- iron monoaluminide (FeAl) [Pm3̄m], (1 0 0) face, 17.0 Å slab, cut between atomic planes 1.42 Å apart, with Fe outermost on one side and Al on the other, reconstructed in a cell of 5.68 × 5.68 Å, on the side cut with Al outermost, for the outermost Al atom: r²SCAN (remark: a lower, probably false magnetic state was set aside) QTAIM atomic charge 1.51 e, closest Al-Fe contact 2.345 Å
- strontium oxide (SrO) [Fm3̄m], (2 1 0) face, slab thickness 16.2 Å, stepped cleavage surface, lateral cell dimensions 5.16 × 11.54 Å, Sr at depth 1.05 Å from the uppermost atom: r²SCAN (remark: may depend on the slab's thickness) QTAIM atomic charge 1.53 e, closest Sr-O contact 2.409 Å
- zinc selenide (ZnSe) [F4̄3m], (1 1 1) face, stepped cleavage, slab 19.6 Å thick, in-plane lattice vectors of 8.02 and 8.02 Å at 60° to each other, selenium atom 0.83 Å deeper than the top atom of one face: r²SCAN (remark: may depend on the slab's thickness) QTAIM atomic charge -0.85 e, closest Se-Zn contact 2.39 Å
- BN [F-43m], (111) surface, 18.8 Å slab, with a stepped cut in a cell of 5.11 × 5.11 Å at 60°, on one of the slab's two faces, for the outermost B atom: r²SCAN (remark: may depend on the slab's thickness; the slab has begun to turn into another phase) QTAIM atomic charge 2.26 e, closest B-N contact 1.426 Å
- NbC [Fm-3m], (111) surface, 15.5 Å slab, with a stepped cut in a cell of 6.34 × 6.34 Å at 60°, on one of the slab's two faces, for the Nb atom 1.12 Å below the outermost atom: r²SCAN (remark: r2SCAN probably overstates the clean faces' magnetism; may depend on the slab's thickness) QTAIM atomic charge 1.36 e, closest Nb-C contact 2.072 Å
- Cu-Au compound CuAu [P4/mmm], (1 1 0) face, L10 structure, 17.1 Å slab, with a stepped cut in a cell of 2.84 × 7.18 Å, for the Au atom 0.89 Å below the outermost atom: r²SCAN QTAIM atomic charge -0.30 e, closest Au-Cu contact 2.595 Å
- carbon (C) [P6₃/mmc], (0001) face, graphitic structure, 20.0 Å slab, relaxed in the 1×1 cell, cut between atomic planes 3.33 Å apart, for the outermost C atom: r²SCAN+rVV10 QTAIM atomic charge 0.00 e
- TaN [P-6m2], (01-12) surface, WC-type structure, 16.3 Å slab, cut between atomic planes 0.42 Å apart, with N outermost on one side and Ta on the other, reconstructed in a cell of 2.94 × 11.69 Å, on the side cut with N outermost, for the Ta atom 0.84 Å below the outermost atom: r²SCAN (remark: r2SCAN probably overstates the clean faces' magnetism) QTAIM atomic charge 2.17 e, closest Ta-N contact 1.896 Å, local magnetic moment 0.00 μ_B
- beryllium selenide (BeSe) [F4̄3m], (1 1 1) face, 20.9 Å thick slab, stepped cut, 7.31 × 7.31 Å surface cell, γ = 60°, topmost Be atom on one of the two faces: r²SCAN (remark: may depend on the slab's thickness) Bader atomic charge (minimum of 2 unique values) 1.61 e, Bader partial charge QB (max. of 2 distinct values) 1.62 e, shorter of the 2 distinct Be–Se nearest-neighbour distances 2.107 Å, shortest Be-Se interatomic distance, higher of 2 distinct values 2.109 Å
- iridium monosilicide (IrSi) [Pnma], (0 0 1) face, MnP-type structure, axes b < a < c, 18.8 Å slab, with a stepped cut in a cell of 5.54 × 6.50 Å, for the Ir atom 1.42 Å below the outermost atom: r²SCAN (remark: r2SCAN probably overstates the clean faces' magnetism) QTAIM atomic charge -1.10 e, closest Ir-Si contact 2.356 Å
- Ir-Al compound IrAl₃ [P6₃/mmc], (0001) face, Na₃As-type, stepped cut, 15.5 Å slab, 8.53 × 8.53 Å cell with a 60° angle, one face, Al 2.33 Å deeper than the outermost atom: r²SCAN (remark: r2SCAN probably overstates the clean faces' magnetism; may depend on the slab's thickness) QTAIM atomic charge 1.86 e, closest Al-Ir contact 2.47 Å
- Bi [R-3m], (10-11) surface, A7 structure, 18.7 Å slab, with a stepped cut in a cell of 9.06 × 9.80 Å at 62°, on one of the slab's two faces, for the Bi atom 0.59 Å below the outermost atom: r²SCAN (remark: may depend on the slab's thickness) QTAIM atomic charge 0.00 e, closest Bi–Bi separation 3.04 Å
- magnesium oxide (MgO) [Fm3̄m], (1 1 1) face, stepped cleavage, slab 17.0 Å thick, in-plane lattice vectors of 5.93 and 5.93 Å at 60° to each other, oxygen atom 1.77 Å deeper than the top atom of one face: r²SCAN (remark: may depend on the slab's thickness) QTAIM atomic charge -1.69 e, closest O-Mg contact 1.988 Å